{"formula": "RbMo3O6S2", "sg": "C2/m", "xc": "r2SCAN", "maximum on-site magnetic moment [μ_B]": 1.26, "volume magnetization μ0M [T]": 0.00, "energy gain of the FM state over the most stable alternative spin configuration [meV per magnetic atom]": -78}
{"formula": "Ta5PtB4", "sg": "Pmmn", "xc": "PBE", "crystallographic density Dx [g cm⁻³]": 15.19, "formation energy ΔEcp relative to the most competing phases [meV per atom]": 26, "cohesive energy (E_coh) [eV/atom]": 7.88, "DOS at EF [per eV per atom]": 0.27}
{"formula": "delafossite CuCoO2", "sg": "R-3m", "xc": "r2SCAN", "crystallographic density Dx [g cm⁻³]": 6.56, "formation energy ΔEcp relative to the most competing phases [meV per atom]": -57, "cohesive energy (E_coh) [eV/atom]": 4.69}
{"formula": "Mn3GaB (manganese gallium boride)", "sg": "Pm-3m, #221", "xc": "r2SCAN", "magnetization M [Bohr magnetons per atom]": 1.9}
{"formula": "P4N3Cl11", "sg": "P1, #1", "xc": "r2SCAN+D4", "heat of formation [eV/atom]": -0.7}
{"formula": "TlFeS2 (thallium iron sulfide)", "sg": "I-4m2, #119", "xc": "r2SCAN", "heat of formation [eV/atom]": -0.5}
{"formula": "zinc-blende InSb", "sg": "F-43m", "xc": "HSE06 under pressure (with r2SCAN+rVV10's cells and pressures)", "HSE06 bandgap deformation potential dE_g/dlnV [eV]": -6.59, "HSE06 minimum direct gap deformation potential dE_g^dir/d ln V [eV]": -6.59}
{"formula": "In-Bi compound In2Bi", "sg": "P6_3/mmc, #194", "xc": "r2SCAN", "theoretical band-gap energy [eV]": 0.0}
{"formula": "chalcopyrite zinc tin antimonide", "expt.": "density 5.752 g/cm³ (chalcopyrite, X-ray)", "xc": "PBE", "crystallographic density Dx [g cm⁻³]": 5.43, "formation energy ΔEcp relative to the most competing phases [meV per atom]": -30, "cohesive energy (E_coh) [eV/atom]": 2.48, "DOS at EF [per eV per atom]": 0.01}
{"formula": "SrTa4O11 (strontium tantalum oxide)", "sg": "P6_322, #182", "xc": "HSE06", "heat of formation [eV/atom]": -3.1}
{"formula": "CsPaO3 (cesium protactinium oxide)", "sg": "P6_3/mmc, #194", "xc": "r2SCAN", "heat of formation [eV/atom]": -3.2}
{"formula": "α-dititanium trioxide", "case": "double counting: fixed, kelvin: 600", "xc": "PBEsol+DMFT at 600 K with a fixed double counting", "proportion of states on the magnetic ions at the poorer edge of the DMFT band gap, defined as 0 if the gap is absent or set by a broad band [%]": 0.0}